formula; symmetry; system; method; remark; result
Y3TaO7; Cmcm; (011) surface, ending in O over 2 O; r²SCAN; -; "filled surface-state position with respect to the VB maximum 0.19 eV; E_CBM − E_SS (lowest unoccupied surface state) 0.10 eV; isotropic part of the surface stress tensor (positive for tension) 2.5 N/m"
rhombohedral yttrium sulphate (Y2(SO4)3); R-3c; (0001) face, outermost layer Y, subsurface 3 O; r²SCAN; -; "filled surface-state position with respect to the VB maximum 0.35 eV; E_CBM − E_SS (lowest unoccupied surface state) 2.21 eV; isotropic part of the surface stress tensor (positive for tension) 0.1 N/m"
triclinic CaAsO3; P-1; (001) face, outermost layer O (out of AsO2), subsurface AsO (out of AsO2) and As; r²SCAN; -; "filled surface-state position with respect to the VB maximum 0.17 eV; isotropic part of the surface stress tensor (positive for tension) 0.3 N/m"
orthorhombic Ba2ZnS3; Pnma; (100) face, outermost layer half a plane of Ba, subsurface S; r2SCAN+rVV10; -; "filled surface-state position with respect to the VB maximum 0.17 eV; isotropic part of the surface stress tensor (positive for tension) 0.2 N/m"
monoclinic Bi2Ge2O7; C2/m; (110) face, outermost layer O, subsurface O and Bi; r²SCAN; -; "filled surface-state position with respect to the VB maximum 0.10 eV; isotropic part of the surface stress tensor (positive for tension) 2.0 N/m"
monoclinic TiGe2O6; C2/c; (110) face, outermost layer O, subsurface O and Ti; r²SCAN; -; "filled surface-state position with respect to the VB maximum 0.12 eV; isotropic part of the surface stress tensor (positive for tension) 1.8 N/m"
alpha-calcium difluoride; -; (110) face, outermost layer half a plane of CaF2, subsurface CaF2; r²SCAN; -; "filled surface-state position with respect to the VB maximum 0.18 eV; isotropic part of the surface stress tensor (positive for tension) 0.9 N/m"
rhombohedral zinc hexafluorostannate (ZnSnF6); R-3; (01-12) face, outermost layer half a plane of F, subsurface 2 F and ZnSn; r²SCAN; -; "filled surface-state position with respect to the VB maximum 0.25 eV; isotropic part of the surface stress tensor (positive for tension) 0.3 N/m"
tetragonal thorium orthogermanate (ThGeO4); I41/a; (110) face, outermost layer 2 O, subsurface ThGe; r²SCAN; -; "filled surface-state position with respect to the VB maximum 0.85 eV; isotropic part of the surface stress tensor (positive for tension) -0.3 N/m"
triclinic C21H13CdNO4; P-1; (100) face, outermost layer H (out of C2H), subsurface 2 C (out of C2H) and C2OH; r2SCAN+rVV10; -; "filled surface-state position with respect to the VB maximum 0.14 eV; E_CBM − E_SS (lowest unoccupied surface state) 0.78 eV; isotropic part of the surface stress tensor (positive for tension) 0.2 N/m"
monoclinic Sr6Bi2AsP; P21/c; (10-1) face, outermost layer 2 Sr, subsurface Sr; r2SCAN+rVV10; -; "filled surface-state position with respect to the VB maximum 0.15 eV; isotropic part of the surface stress tensor (positive for tension) 0.1 N/m"
melilite-type Na2LiBe2F7; -; (100) face, outermost layer F, subsurface Na; r²SCAN; -; "filled surface-state position with respect to the VB maximum 0.94 eV; isotropic part of the surface stress tensor (positive for tension) 0.4 N/m"
monoclinic Ba2SnF8; C2/m; (20-1) face, outermost layer F, subsurface F and Ba; r²SCAN; -; "filled surface-state position with respect to the VB maximum 0.41 eV; isotropic part of the surface stress tensor (positive for tension) 0.3 N/m"
ilmenite zinc tin trioxide; -; (10-14) face, outermost layer O, subsurface 2 O; r²SCAN; -; "filled surface-state position with respect to the VB maximum 0.54 eV; isotropic part of the surface stress tensor (positive for tension) 2.5 N/m"
hexagonal Sc2(HPO3)3; P63/m; (10-10) face, outermost layer H, subsurface P; r²SCAN; -; "filled surface-state position with respect to the VB maximum 0.27 eV; E_CBM − E_SS (lowest unoccupied surface state) 0.95 eV; isotropic part of the surface stress tensor (positive for tension) 0.0 N/m"
monoclinic Pd(SeO3)2; P21/c; (011) face, outermost layer O, subsurface Se and O; r²SCAN; -; "filled surface-state position with respect to the VB maximum 0.60 eV; E_CBM − E_SS (lowest unoccupied surface state) 0.87 eV; isotropic part of the surface stress tensor (positive for tension) 0.2 N/m"
rhombohedral Al2(CN2)3; R-3c; (01-12) face, outermost layer N, subsurface C; r²SCAN; -; "filled surface-state position with respect to the VB maximum 0.26 eV; isotropic part of the surface stress tensor (positive for tension) 0.2 N/m"
triclinic Hf7ZrO16; P-1; (11-3) face, outermost layer 4 O, subsurface 4 O and 4 O; r²SCAN; -; "filled surface-state position with respect to the VB maximum 0.37 eV; isotropic part of the surface stress tensor (positive for tension) 3.3 N/m"
rhombohedral barium hydride nitride (Ba2NH); R-3m; (0001) face, outermost layer half a plane of H, subsurface Ba; r²SCAN; -; "filled surface-state position with respect to the VB maximum 0.13 eV; isotropic part of the surface stress tensor (positive for tension) -0.3 N/m"
Mg4TeSe2S; P-4m2; (001) surface, ending in half a plane of Te over Mg; r2SCAN+rVV10; -; "filled surface-state position with respect to the VB maximum 1.09 eV; isotropic part of the surface stress tensor (positive for tension) 0.8 N/m"
SrCoRuO6; P312; (11-22) surface, ending in half a plane of O over O, half a plane of O and SrCoRu; r2SCAN+U; -; "filled surface-state position with respect to the VB maximum 0.23 eV; isotropic part of the surface stress tensor (positive for tension) 1.0 N/m"
orthorhombic cobaltous chromate (CoCrO4); Cmcm; (110) face, outermost layer O, subsurface Cr and 2 O; r2SCAN+U; -; "filled surface-state position with respect to the VB maximum 0.26 eV; isotropic part of the surface stress tensor (positive for tension) 0.4 N/m"
CaCN2; Pnma; (100) surface, ending in N over C; r²SCAN; -; "filled surface-state position with respect to the VB maximum 0.12 eV; E_CBM − E_SS (lowest unoccupied surface state) 0.14 eV; isotropic part of the surface stress tensor (positive for tension) 0.0 N/m"
alpha-magnesium pyrovanadate; -; (010) face, outermost layer O (out of MgO5), subsurface V, O, MgO4 (out of MgO5) and Mg; r²SCAN; -; "filled surface-state position with respect to the VB maximum 0.15 eV; isotropic part of the surface stress tensor (positive for tension) 0.7 N/m"
α-caesium pentaborate; -; (011) face, outermost layer B, subsurface O; r²SCAN; -; "filled surface-state position with respect to the VB maximum 0.53 eV; isotropic part of the surface stress tensor (positive for tension) 0.7 N/m"
orthorhombic barium sulphate (BaSO4); Pnma; (100) face, outermost layer BaO, subsurface 3 O; r²SCAN; -; "filled surface-state position with respect to the VB maximum 0.41 eV; isotropic part of the surface stress tensor (positive for tension) 0.2 N/m"
monoclinic hafnium molybdate; C2/c; (110) face, outermost layer O, subsurface half a plane of Mo, O, O, 2 O and MoO; r²SCAN; -; "filled surface-state position with respect to the VB maximum 0.66 eV; isotropic part of the surface stress tensor (positive for tension) -0.6 N/m"
orthorhombic LaTmO3; Pnma; (100) face, outermost layer 2 O, subsurface LaO; r²SCAN; 4f levels left out; "filled surface-state position with respect to the VB maximum 0.41 eV; E_CBM − E_SS (lowest unoccupied surface state) 0.94 eV; isotropic part of the surface stress tensor (positive for tension) 0.8 N/m"
Ca2MgMoO6; P21/c; (10-1) surface, ending in O over O; r²SCAN; -; "filled surface-state position with respect to the VB maximum 0.61 eV; isotropic part of the surface stress tensor (positive for tension) 0.1 N/m"
spinel MgIn2O4; Fd-3m; (311) surface, ending in half a plane of In over 3 O; r²SCAN; -; "filled surface-state position with respect to the VB maximum 1.00 eV; E_CBM − E_SS (lowest unoccupied surface state) 1.43 eV; isotropic part of the surface stress tensor (positive for tension) 0.4 N/m"
olivine-type sodium tetrachlorozincate; -; (110) face, outermost layer 2 Cl, subsurface ZnCl; r²SCAN; -; "filled surface-state position with respect to the VB maximum 0.78 eV; isotropic part of the surface stress tensor (positive for tension) -0.1 N/m"
hexagonal Ba2InAlO5; P63/mmc; (0001) face, outermost layer half a plane of BaO, subsurface Al; r²SCAN; -; "filled surface-state position with respect to the VB maximum 0.24 eV; isotropic part of the surface stress tensor (positive for tension) 0.2 N/m"